{"formula": "SiH3N(CH3)2/CoSi(100) adsorption system (Co/Si-terminated, 4.3 PF3/nm² preadsorbed)", "case": "supercell area of 1.17 nm²", "xc": "rev-vdW-DF2", "remark": "an adsorbed state may be short-lived", "shortest bond from adsorbate Si to surface Co [Å]": 2.62, "shortest bond from adsorbate H to surface Co [Å]": 1.58, "longest C-N bond length within the adsorbate [Å]": 1.46, "N-Si bond length within the adsorbate [Å]": 1.71, "longest Si-H bond length within the adsorbate [Å]": 1.66}
{"formula": "SiH3SiHSiH3 adsorbed on Si-terminated CoSi2(111) precovered with 3.4 acac per nm²", "case": "1.49 nm² cell, acac: acetylacetonate", "xc": "rev-vdW-DF2", "remark": "the surface itself rearranges; the layer rearranges into a higher form than its reference, and a lower one may exist; the layer has a lower arrangement that the search missed", "shortest bond from adsorbate Si to surface Co [Å]": 2.27, "shortest bond from adsorbate Si to surface Si [Å]": 2.60, "longest Si-H bond length within the adsorbate [Å]": 1.52, "Si-Si bond length within the adsorbate [Å]": 2.36}